DFT (r2SCAN) gives the (11-20) surface plane of trigonal ordered Ga0.5Al0.5P0.5As0.5 (P3m1, trigonal) (5.9 Å film) a ⟨dNN⟩ of 2.364 Å, a z_max − z_min of the slab's atomic positions of 4.453 Å and a minimum atomic pair distance r_min of 2.294 Å.